DFT results

formula; case; method; remark; result
interstitial O atom at the asymmetric 53° (12 -10 -2 3)/(-4 -6 10 13) GB in hcp Ru; site ranked 83 of 161 from the most stable by a learned potential, 0.77 solute atoms per nm²; LAK + Landauer transport; the same calculation in r2SCAN missed its lab check on pure metals' clean boundaries; "ΔRA relative to the clean boundary 0.035 fΩ m²; specific resistance 0.830 fΩ m²; mean backscattering probability for electrons from the (12 -10 -2 3) grain 53.3 %; mean backscattering probability for electrons from the (-4 -6 10 13) grain 60.4 %; areal Landauer conductance 0.6851 ×10¹⁵ S/m²"
fcc Cu Σ11 (113)[1-10] symmetric tilt GB with Ta at the boundary; substituting for Cu, 3.14 solute atoms per nm²; r2SCAN + Landauer transport; "this method missed its lab check on pure metals' clean boundaries; may not be converged"; "ΔRA relative to the clean boundary 0.842 fΩ m²; specific resistance 0.907 fΩ m²; mean electron reflection probability 50.7 %; areal Landauer conductance 0.5588 ×10¹⁵ S/m²"
P substituting for Ru at the Σ3 (111)[1-10] symmetric tilt grain boundary in CsCl-type RuAl; 3.24 solute atoms per nm²; PBEsol + Landauer transport; "the same calculation in r2SCAN missed its lab check on pure metals' clean boundaries; may not be converged"; "ΔRA relative to the clean boundary 0.5 fΩ m²; specific resistance 2.00 fΩ m²; mean electron reflection probability 73.5 %; areal Landauer conductance 0.3675 ×10¹⁵ S/m²"
Cu at the Σ5 (210)[001] symmetric tilt grain boundary in fcc Ir; substituting for Ir, 6.05 solute atoms per nm²; r2SCAN + Landauer transport; "this method missed its lab check on pure metals' clean boundaries; may not be converged"; "ΔRA relative to the clean boundary 0.532 fΩ m²; specific resistance 0.987 fΩ m²; mean electron reflection probability 66.9 %; areal Landauer conductance 0.6781 ×10¹⁵ S/m²"
N in bcc Mo (at the Σ3 (110) twist GB); interstitial, 1.19 solute atoms per nm²; LAK + Landauer transport; "the same calculation in r2SCAN missed its lab check on pure metals' clean boundaries; may not be converged"; "ΔRA relative to the clean boundary 0.075 fΩ m²; specific resistance 0.867 fΩ m²; mean electron reflection probability 49.1 %; areal Landauer conductance 0.5661 ×10¹⁵ S/m²"
H at the asymmetric 52.2° grain boundary (3 -4 0)/(2 -11 10) (Σ75) in CsCl-type NiAl; lowest arrangement found, 3.25 solute atoms per nm²; LAK + Landauer transport; "the same calculation in r2SCAN missed its lab check on pure metals' clean boundaries; may not be converged"; "ΔRA relative to the clean boundary 0.034 fΩ m²; specific resistance 0.812 fΩ m²; mean probability of electron backscattering into the (3 -4 0) grain for incidence from that grain 45.2 %; mean probability of electron backscattering into the (2 -11 10) grain for incidence from that grain 45.8 %; areal Landauer conductance 0.5607 ×10¹⁵ S/m²"
fcc Rh Σ9 (221)[1-10] symmetrical tilt grain boundary containing Al; substituting for Rh, 2.31 solute atoms per nm²; r2SCAN + Landauer transport; "this method missed its lab check on pure metals' clean boundaries; may not be converged"; "ΔRA relative to the clean boundary 0.123 fΩ m²; specific resistance 0.527 fΩ m²; mean electron reflection probability 54.3 %; areal Landauer conductance 1.030 ×10¹⁵ S/m²"